Simulation summary

Q: What does MS2 give for Pd2Pt4Ge3 (space group Amm2)?
A: The DOS within ~0.4 eV of EF is 0.219 states/eV per atom.

Task: estimate the r²SCAN+D3(BJ)-ATM result for Te substituting for P in SrCuP (space group P63/mmc) (1 in 8) (remark: doubtful).
Answer: DOS within ~0.4 eV of EF 0.203 states/eV per atom

Task: estimate the DFT (r2SCAN) result for a ruthenium dopant on a cobalt site (next to 6 Co, 2 Ni and 4 Rh) in RhCo₂Ni (space group Pmm2, #25) (25% Ru).
Answer: DOS within ~0.4 eV of EF 0.928 states/eV per atom, spin polarization around the Fermi energy -38.40 %, total spin magnetic moment of the cell 10.01 μ_B and maximum local spin moment 2.111 μ_B

Q: What does DFT (r2SCAN) give for the neutral boron interstitial in hcp Ag (space group P6₃/mmc, #194) (under -0.75% of biaxial strain in the (0001) plane, 36-atom cell)?
A: The DOS within ~0.4 eV of EF is 0.268 states/eV per atom.

Task: estimate the MS2 result for a neutral Ni-on-Co antisite in RuCoNiAl (space group F-43m) (32-atom cell).
Answer: DOS within ~0.4 eV of EF 0.651 states/eV per atom, spin polarization around the Fermi energy 11.52 %, total spin magnetic moment of the cell 16.99 μ_B and maximum local spin moment 1.310 μ_B

Task: estimate the DFT (r2SCAN) result for neutral antisite platinum on the scandium sublattice in CaScPt₄ (space group F4̄3m, #216) (24-atom cell).
Answer: DOS within ~0.4 eV of EF 0.622 states/eV per atom

Q: What does DFT (PBE) give for HfZr3TiN5 (space group R3m)?
A: The DOS within ~0.4 eV of EF is 0.337 states/eV per atom.

Task: estimate the DFT (PBEsol) result for ordered PtGe₀.₂₅Si₀.₇₅ (space group Pmc2₁, #26).
Answer: DOS within ~0.4 eV of EF 0.252 states/eV per atom

Q: What does LAK give for neutral antisite molybdenum on the zirconium sublattice in C15 ZrMo₂ (space group Fd3̄m, #227) (24-atom cell)?
A: The DOS within ~0.4 eV of EF is 0.583 states/eV per atom.

Q: What does DFT (PBEsol) give for NiAs-type PdSb?
A: The DOS within ~0.4 eV of EF is 0.468 states/eV per atom.

Task: estimate the DFT (PBE) result for NiPtAs4 (space group P21/c).
Answer: DOS within ~0.4 eV of EF 0.223 states/eV per atom, shear modulus (VRH average) 69.13 GPa, Hill Young's modulus EH 174.4 GPa, highest zone-center phonon frequency of the computed cell 270.3 1/cm, Poisson's ratio from the Hill-averaged bulk and shear moduli 0.262 and longitudinal sound speed in the polycrystalline material 4.957 km s⁻¹

Q: What does DFT (PBEsol) give for Hf₂Pd (space group I4/mmm, #139)?
A: The DOS within ~0.4 eV of EF is 0.640 states/eV per atom.